compound & case & method & remark & ionisation energy (polarization's positive face) [eV] & ionisation energy (polarization's negative face) [eV] & electron affinity (polarization's positive face) [eV] & electron affinity (polarization's negative face) [eV] & calculated band gap (counting any surface states) [eV] \\
\hline
free-standing (111) slab of polar orthorhombic (Pca21) Hf$_{0.5}$Zr$_{0.5}$O$_2$ with 4 cation layers & polar axis: c, ordering: alternate Hf and Zr planes, adsorbates: none & r²SCAN+rVV10 & not checked against measurements; the k-mesh can miss a band edge & 5.72 & 7.22 & 2.50 & 4.01 & 3.21 \\